TiSrGeO5 (P21/c), (001)-plane biaxial strain: +2.4%, cell clamped out of plane
functional: rigid-ion Morse (force field)
remark: doubtful
energy relative to the unstrained cell: 12.28 meV/atom
mean in-plane stress, positive in tension: 5.892 GPa

Al2CdSe2Te2 (C2), +3% equibiaxial strain in (001)
functional: HSE06@PBE
calculated band gap: 2.19 eV